{"compound": "thortveitite-type indium disilicate(110) slab", "method": "r²SCAN+rVV10", "semilocal electron affinity [eV]": 4.23, "semilocal ionisation energy [eV]": 7.86}
{"compound": "Sr3Lu4O9(02-27) slab", "space_group": "R-3, no. 148", "method": "r²SCAN+rVV10", "remark": "about 0.7 eV more on a face of like energy; the crystal distorts in a learned potential", "semilocal electron affinity [eV]": 0.73, "semilocal ionisation energy [eV]": 4.28}
{"compound": "SmTmO3(100) slab", "space_group": "Pnma, no. 62", "method": "r²SCAN+rVV10", "remark": "about 0.4 eV more on a face of like energy; 4f levels left out", "semilocal electron affinity [eV]": 0.63, "semilocal ionisation energy [eV]": 6.09}
{"compound": "WZ indium phosphide(10-10) slab", "method": "r²SCAN+rVV10", "semilocal electron affinity [eV]": 4.22, "semilocal ionisation energy [eV]": 5.35, "experiment": "InP (F-43m): electron affinity = 4.4 eV (300 K), ionisation energy = 5.7 eV (sum of gap and electron affinity)"}
{"compound": "RuSi2(110) slab", "space_group": "Cmce, no. 64", "method": "r²SCAN+rVV10", "semilocal electron affinity [eV]": 3.95, "semilocal ionisation energy [eV]": 4.73}
{"compound": "Al3AsTe3(001) slab", "space_group": "Cm, no. 8", "method": "r²SCAN+rVV10", "remark": "from the mean of two faces 0.4 eV apart", "semilocal electron affinity [eV]": 4.19, "semilocal ionisation energy [eV]": 5.04}
{"compound": "TlAlSiO4(010) slab", "space_group": "P21/c, no. 14", "method": "r2SCAN", "semilocal electron affinity [eV]": 3.16, "semilocal ionisation energy [eV]": 7.11}
{"compound": "bismuth scandate(111) slab", "space_group": "C2/c, no. 15", "method": "r2SCAN", "semilocal electron affinity [eV]": 2.24, "semilocal ionisation energy [eV]": 5.57}
{"compound": "eitelite Na2Mg(CO3)2(0001) slab", "method": "r²SCAN+rVV10", "semilocal electron affinity [eV]": -0.13, "semilocal ionisation energy [eV]": 5.14}
{"compound": "monazite-type lanthanum chromate(V)", "system": "(001) surface plane", "method": "r²SCAN+rVV10", "semilocal electron affinity [eV]": 4.80, "semilocal ionisation energy [eV]": 5.11}
{"compound": "Cs2CdSe2(010) slab", "space_group": "Ibam, no. 72", "method": "r²SCAN+rVV10", "semilocal electron affinity [eV]": 1.27, "semilocal ionisation energy [eV]": 3.72}
{"compound": "stannite-type Cu2CdSiTe4(001) slab", "method": "r²SCAN+rVV10", "semilocal electron affinity [eV]": 3.74, "semilocal ionisation energy [eV]": 4.61}
{"compound": "RbCrF6(11-20) slab", "space_group": "R-3, no. 148", "method": "r²SCAN+rVV10", "semilocal electron affinity [eV]": 7.56, "semilocal ionisation energy [eV]": 8.22}
{"compound": "DyClF2(010) slab", "space_group": "Cmcm, no. 63", "method": "r²SCAN+rVV10", "remark": "4f levels left out", "semilocal electron affinity [eV]": 2.64, "semilocal ionisation energy [eV]": 8.31}
{"compound": "LiSbF6", "space_group": "R-3", "system": "(01-12) surface", "method": "r²SCAN+rVV10", "semilocal electron affinity [eV]": 4.98, "semilocal ionisation energy [eV]": 11.19}
{"compound": "lithium orthotantalate(100) slab", "space_group": "P2/c, no. 13", "method": "r²SCAN+rVV10", "remark": "about 0.5 eV more on a face of like energy", "semilocal electron affinity [eV]": 0.88, "semilocal ionisation energy [eV]": 5.97}
{"compound": "Tl3TaSe2S2", "space_group": "Fmm2", "system": "(010) surface", "method": "r²SCAN+rVV10", "semilocal electron affinity [eV]": 2.96, "semilocal ionisation energy [eV]": 5.17}
{"compound": "W3MoS8", "space_group": "P-6m2", "system": "(0001) surface", "method": "r²SCAN+rVV10", "semilocal electron affinity [eV]": 4.39, "semilocal ionisation energy [eV]": 5.33}
{"compound": "AgMgGaTe3(010) slab", "space_group": "Cm, no. 8", "method": "r²SCAN+rVV10", "semilocal electron affinity [eV]": 4.39, "semilocal ionisation energy [eV]": 4.99}
{"compound": "lutetium oxysulfide(01-11) slab", "space_group": "P-3m1, no. 164", "method": "r²SCAN+rVV10", "semilocal electron affinity [eV]": 2.29, "semilocal ionisation energy [eV]": 5.74}
{"compound": "Cd(NO3)(OH)·H2O(010) slab", "space_group": "Pbca, no. 61", "method": "r²SCAN+rVV10", "semilocal electron affinity [eV]": 3.82, "semilocal ionisation energy [eV]": 7.66}
{"compound": "Sn3WO6(001) slab", "space_group": "C2/c, no. 15", "method": "r²SCAN+rVV10", "semilocal electron affinity [eV]": 3.97, "semilocal ionisation energy [eV]": 6.06}
{"compound": "RbBiZnTe3(010) slab", "space_group": "Cmcm, no. 63", "method": "r²SCAN+rVV10", "remark": "about 1.6 eV more on a face of like energy", "semilocal electron affinity [eV]": 2.72, "semilocal ionisation energy [eV]": 3.32}
{"compound": "CdSnF6", "space_group": "R-3", "system": "(01-12) surface", "method": "r²SCAN+rVV10", "semilocal electron affinity [eV]": 5.73, "semilocal ionisation energy [eV]": 10.55}
{"compound": "tetragonal double perovskite Sr2GaSbO6(001) slab", "method": "r²SCAN+rVV10", "remark": "from the mean of two faces 2.2 eV apart; about 2.0 eV more on a face of like energy", "semilocal electron affinity [eV]": 2.94, "semilocal ionisation energy [eV]": 5.28}
{"compound": "PbS3(001) slab", "space_group": "P21/m, no. 11", "method": "r²SCAN+rVV10", "remark": "from the mean of two faces 0.6 eV apart", "semilocal electron affinity [eV]": 4.39, "semilocal ionisation energy [eV]": 4.62}
{"compound": "Ba2GeSi3O10", "space_group": "P21", "system": "(001) surface", "method": "r²SCAN+rVV10", "remark": "from the mean of two faces 1.9 eV apart; a learned potential puts a cut that couldn't be used 0.61 J/m² lower", "semilocal electron affinity [eV]": 1.83, "semilocal ionisation energy [eV]": 6.75}
{"compound": "Cd2ZnO3", "space_group": "Imm2", "system": "(100) surface", "method": "r²SCAN+rVV10", "semilocal electron affinity [eV]": 5.63, "semilocal ionisation energy [eV]": 5.82}
{"compound": "RbLaW2O8", "space_group": "C2/m", "system": "(110) surface", "method": "r²SCAN+rVV10", "semilocal electron affinity [eV]": 2.13, "semilocal ionisation energy [eV]": 6.25}
{"compound": "HgCrTeO6(11-2) slab", "space_group": "C2/c, no. 15", "method": "r²SCAN+rVV10", "remark": "about 0.5 eV less on a face of like energy", "semilocal electron affinity [eV]": 6.25, "semilocal ionisation energy [eV]": 7.11}
{"compound": "LiC6O5N2H5(001) slab", "space_group": "P21/m, no. 11", "method": "r²SCAN+rVV10", "semilocal electron affinity [eV]": 3.87, "semilocal ionisation energy [eV]": 6.62}
{"compound": "LiHgPS4(100) slab", "space_group": "I-4, no. 82", "method": "r²SCAN+rVV10", "semilocal electron affinity [eV]": 3.61, "semilocal ionisation energy [eV]": 6.28}